DFT results

Within PBEsol + Boltzmann transport, LuGa3 (space group Pm-3m) (remark: the same calculation in r2SCAN missed its lab check) is found to have an electron mean free path λ at 295 K, from the ρλ product and the phonon-limited resistivity of 7.78 nm and a current-weighted average mean free path of electrons at 295 K of 8.59 nm.
1L-MoS$_{2}$ after S → O exchange of 5.7 S per nm² (lateral cell area of 1.40 nm²) was studied in HSE06//r2SCAN+rVV10, where its valence band maximum of the slab relative to vacuum equals -6.44 eV and its lowest unoccupied state of the slab, referenced to the vacuum level equals -5.20 eV.